NiAgAl₂ in R3m, No. 160 by PET-OMat-S (machine-learned potential) → Voigt–Reuss–Hill shear modulus 39.26 GPa, aggregate Young's modulus Y (VRH) 104.6 GPa, elastic stiffness constant C11 146.9 GPa, elastic stiffness constant C12 85.75 GPa, elastic stiffness constant C13 69.28 GPa, elastic stiffness constant C33 196.4 GPa
Cs3KPt2H4 in P-4m2 by r2SCAN (remark: without LO-TO splitting) → maximum zone-center phonon frequency (no LO-TO splitting) 2013 1/cm
MgBiSbF₁₂ in P1, No. 1, +3% biaxial strain in (001), no Poisson relaxation by r2SCAN+D3(BJ) → energy difference ΔE with respect to the unstrained lattice 4.713 meV atom⁻¹, mean biaxial stress (tension positive) 1.746 GPa
BaSrHgAs2 in Cmc21 by PBEsol → theoretical band gap 0.15 eV
Na₂H₂S in C2/c, No. 15 by WC (remark: doubtful) → electron effective mass m* 0.43 m_0
Ta₂Si₃C₄Ge in I4̄m2, No. 119, under biaxial strain of -1.5% in the (110) plane by MS-PBEl → mean atomic volume 13.5 Å^3/atom
ZrV₂N₃ in P4/nmm, No. 129 by r2SCAN → N(E) within ~0.4 eV of EF 0.693 states/eV per atom
InB₃P₂Sb₂ in P4̄m2, No. 115 by PET-OMat-S (machine-learned potential) → elastic stiffness constant C44 74.35 GPa, Poisson's ratio (Hill) 0.224, Vickers hardness (empirical model) 9.326 GPa, isotropic aggregate VP 5.811 km s⁻¹, transverse elastic wave velocity in the polycrystal 3.464 km s⁻¹, Debye temperature ΘD from the average sound velocity 433.6 K
InAlSb2 in P-4m2 by PET-OMAD-S (machine-learned potential) → mean atomic volume 31.7 Å^3/atom
Cu2Al2SeSTe2 in C2, -1.5% uniaxial strain along [010] by r2SCAN → lowest q = 0 optical phonon frequency ν_opt (minus sign if imaginary) 61.61 1/cm
AgZnVO₄ in I4̄, No. 82, under biaxial strain of -0.8% in the (100) plane by LDA → energy difference ΔE with respect to the unstrained lattice 0.396 meV atom⁻¹, mean biaxial stress (tension positive) -0.552 GPa
AuAlS₂ in I4̄2d, No. 122 by r2SCAN (remark: doubtful) → relative permittivity εr (electronic contribution, averaged over directions) 6.747, direction-averaged n(0) 2.598
VPd₂Al in Fm3̄m, No. 225, constrained to the VNi₂Al lattice by SevenNet-0 (machine-learned potential) (remark: without LO-TO splitting) → maximum zone-center phonon frequency (no LO-TO splitting) 351 1/cm
SrCa2Se3 in P-3m1 by optB88-vdW → direction-averaged hole mass mh (harmonic mean) 0.409 m_0
BaBO₃ in P1, No. 1 by LDA → theoretical band gap 3.47 eV
Tl6MoO12 in R-3 by HSE06 → theoretical smallest direct gap 1.467 eV